{"formula": "Al4CoFe3", "sg": "P4/mmm, no. 123", "case": "(1 1 0) surface plane", "xc": "r2SCAN meta-GGA", "surface formation energy [J/m^2]": 2.18}
{"formula": "GaCd2AgS4", "sg": "Cm, no. 8", "case": "(1 1 -1) surface plane", "xc": "r2SCAN meta-GGA", "surface formation energy [J/m^2]": 0.34}
{"formula": "Y2Ge", "sg": "Pnma, no. 62", "case": "(0 0 1) surface plane", "xc": "r2SCAN+rVV10", "surface formation energy [J/m^2]": 1.23}
{"formula": "ZnCo4Ti3", "sg": "R-3m, no. 166", "case": "(01-12) surface plane", "xc": "r2SCAN meta-GGA", "surface formation energy [J/m^2]": 2.64}
{"formula": "RuCa4O6", "sg": "R-3c, no. 167", "case": "(21-31) surface plane", "xc": "r2SCAN meta-GGA", "surface formation energy [J/m^2]": 1.26}
{"formula": "Ta2HfN", "sg": "P4/nmm, no. 129", "case": "(1 1 0) surface plane", "xc": "r2SCAN meta-GGA", "surface formation energy [J/m^2]": 2.21}
{"formula": "SnCdCs2Te4", "sg": "I-42m, no. 121", "case": "(3 0 1) surface plane", "xc": "r2SCAN meta-GGA", "surface formation energy [J/m^2]": 0.25}
{"formula": "Al16Rh7Ti6", "sg": "Fm-3m, no. 225", "case": "(1 1 0) surface plane", "xc": "r2SCAN meta-GGA", "surface formation energy [J/m^2]": 1.87}
{"formula": "Fe2MnB4", "sg": "Immm, no. 71", "case": "(1 1 4) surface plane", "xc": "r2SCAN meta-GGA", "surface formation energy [J/m^2]": 2.21}
{"formula": "Pb4Pt4K3", "sg": "I-43m, no. 217", "case": "(4 1 1) surface plane", "xc": "r2SCAN meta-GGA", "surface formation energy [J/m^2]": 0.53}
{"formula": "V5C2", "sg": "C2/c, no. 15", "case": "(1 1 0) surface plane", "xc": "r2SCAN meta-GGA", "surface formation energy [J/m^2]": 3.20}
{"formula": "CoVB3", "sg": "Cmcm, no. 63", "case": "(1 3 1) surface plane, ISPIN = 1", "xc": "r2SCAN meta-GGA", "surface formation energy [J/m^2]": 2.46}
{"formula": "wolfram", "sg": "Pm-3n, no. 223", "case": "(1 1 1) surface plane", "measured": "W (Im-3m): mean surface energy = 2.765 J/m²", "xc": "r2SCAN meta-GGA", "surface formation energy [J/m^2]": 3.94}
{"formula": "Al3Ti2Hf3", "sg": "P63/mcm, no. 193", "case": "(21-30) surface plane", "xc": "r2SCAN meta-GGA", "surface formation energy [J/m^2]": 2.14}
{"formula": "MnZrSi", "sg": "Pnma, no. 62", "case": "(1 1 2) surface plane", "xc": "r2SCAN+rVV10", "surface formation energy [J/m^2]": 2.24}
{"formula": "K3TbF6", "sg": "P21/c", "case": "(11-3) surface", "xc": "r2SCAN meta-GGA", "surface formation energy [J/m^2]": 0.37}
{"formula": "B2 CoSc", "case": "(2 2 1) surface plane", "xc": "r2SCAN meta-GGA", "surface formation energy [J/m^2]": 2.06}
{"formula": "BeSiSb2", "sg": "I-42d, no. 122", "case": "(1 0 0) surface plane", "xc": "r2SCAN meta-GGA", "surface formation energy [J/m^2]": 0.82}
{"formula": "Fe8Ga2Si", "sg": "C2/m", "case": "(010) surface", "xc": "r2SCAN meta-GGA", "surface formation energy [J/m^2]": 1.97}
{"formula": "TaAl", "sg": "P4/mmm", "case": "(101) surface", "xc": "r2SCAN meta-GGA", "surface formation energy [J/m^2]": 2.02}
{"formula": "Al4RhNi3", "sg": "P4/mmm, no. 123", "case": "(1 0 3) surface plane, ISPIN = 1", "xc": "r2SCAN meta-GGA", "surface formation energy [J/m^2]": 2.02}
{"formula": "NbPd2", "sg": "Immm", "case": "(013) surface", "xc": "r2SCAN meta-GGA", "surface formation energy [J/m^2]": 2.13}
{"formula": "RhSc5", "sg": "C2/m, no. 12", "case": "(1 0 0) surface plane", "xc": "DFT (PBEsol)", "surface formation energy [J/m^2]": 1.19}
{"formula": "AsTeSe3", "sg": "P21/m, no. 11", "case": "(1 0 -2) surface plane", "xc": "r2SCAN+rVV10", "remark": "perhaps lowered by a distortion", "surface formation energy [J/m^2]": 0.18}